Simulation summary

According to r2SCAN+rVV10, hexagonal CsLuS₂ [P6₃/mmc, no. 194] has a conduction-band effective mass of 0.46 m_e.

According to r2SCAN, monoclinic BaCaO₄Ti [P2₁/m, no. 11] has a conduction-band effective mass of 0.71 m_e.

At the r2SCAN level, monoclinic O₇P₂Re [P2₁, no. 4] shows a conduction-band effective mass of 5.50 m_e.

At the r2SCAN+rVV10 level, orthorhombic AgBiFr₂ [Cmcm, no. 63] shows a conduction-band effective mass of 0.17 m_e.

According to r2SCAN+U+rVV10, monoclinic Br₆MnPdTl₂ [C2/m, no. 12] has a conduction-band effective mass of 1.90 m_e.

According to r2SCAN+rVV10, cubic Ba₂NpS₆Ti [Fm3̄m, no. 225] has a conduction-band effective mass of 0.94 m_e.

At the r2SCAN+rVV10 level, orthorhombic InLaTe₃Zn [Cmcm, no. 63] shows a conduction-band effective mass of 0.65 m_e.

According to r2SCAN+U, Na3Sr2MoO6 [C2/m] has a conduction-band effective mass of 5.90 m_e.

At the r2SCAN level, Y3TaO7 [P-1] shows a conduction-band effective mass of 2.00 m_e.

At the r2SCAN+U level, tetragonal GeMnO₄ [I4₁md, no. 109] shows a conduction-band effective mass of 1.00 m_e.

According to r2SCAN+rVV10, C10H24ClGaN2O2 [P-1] has a conduction-band effective mass of 2.00 m_e.

According to r2SCAN+rVV10, rhombohedral AcAt₂H [R3m, no. 160] has a conduction-band effective mass of 0.54 m_e.

At the r2SCAN+rVV10 level, triclinic C₂₂H₁₆Cl₄CuS₁₈ [P1̄, no. 2] shows a conduction-band effective mass of 10.00 m_e.

At the r2SCAN level, triclinic AlO₇P₂Rb [P1̄, no. 2] shows a conduction-band effective mass of 0.51 m_e.

According to r2SCAN+rVV10, trigonal GeInSe₃ [P3̄1m, no. 162] has a conduction-band effective mass of 0.14 m_e.

At the r2SCAN level, orthorhombic O₆SrV₂ [Pnma, no. 62] shows a conduction-band effective mass of 10.00 m_e.

At the r2SCAN+U+rVV10 level, MnAuCl4 [C2/c] shows a conduction-band effective mass of 7.00 m_e.

According to r2SCAN, La2YSbO7 [Imma] has a conduction-band effective mass of 0.57 m_e.

At the r2SCAN level, orthorhombic CrCuS₄Ti [Pnma, no. 62] shows a conduction-band effective mass of 2.90 m_e.

At the r2SCAN level, tetragonal BaCs₂O₁₂P₄ [I4̄, no. 82] shows a conduction-band effective mass of 0.54 m_e.

At the r2SCAN+rVV10 level, monoclinic C₈H₁₄MgN₄O₈ [P2₁/c, no. 14] shows a conduction-band effective mass of 36.00 m_e.

According to r2SCAN+rVV10, monoclinic PbPuS₄Tl₂ [P2/m, no. 10] has a conduction-band effective mass of 16.00 m_e.

At the r2SCAN+U level, monoclinic BaCo₂Cs₂O₆ [C2/m, no. 12] shows a conduction-band effective mass of 7.70 m_e.

According to r2SCAN+rVV10, RbBaSb [P63/mmc] has a conduction-band effective mass of 0.32 m_e.